First-principles data

crystal; space group; functional; formation energy from the elements [eV atom⁻¹]
AgAl3Ti2; P3m1, no. 156; MS-PBEl; -0.13